Calculated properties

Hg-Cu compound Hg6Cu (No. 166) by GGA-PBEsol → formation energy 0.10 eV/atom
RaAs2O6 (No. 162) by LAK → formation energy -1.94 eV/atom
cadmium metatantalate (No. 12) by vdW-DF-C09 → formation energy -2.71 eV/atom
iron titanium telluride FeTi2Te4 (No. 12) by r2SCAN meta-GGA → formation energy -0.49 eV/atom
Sn3Zn3Se4Te2 (No. 156) by GGA-PBEsol → formation energy -0.30 eV/atom
Ta4Ni3 (P6/mmm) by HSE06 hybrid DFT → formation energy -0.14 eV/atom
tantalum niobium germanide TaNbGe (No. 189) by DFT-LDA (remark: doubtful: it includes the strain energy of another functional's geometry) → formation energy -0.31 eV/atom
Ca5Au4In (P4/mmm) by MS-B86bl (remark: doubtful: it includes the strain energy of another functional's geometry) → formation energy -0.68 eV/atom
niobium trialuminide (No. 25) by r2SCAN meta-GGA → formation energy -0.27 eV/atom [expt.: NbAl3 (I4/mmm): formation enthalpy -28.4 kcal/mol (298 K)]
Y-Ni-Ga compound YNi2Ga (No. 194) by BEEF-vdW → formation energy -0.56 eV/atom
magnesium nickel oxide MgNi3O4 (No. 223) by GGA-PBEsol → formation energy -1.36 eV/atom
Sc4CoPd2Zn (R-3m) by GGA-PBEsol → formation energy -0.62 eV/atom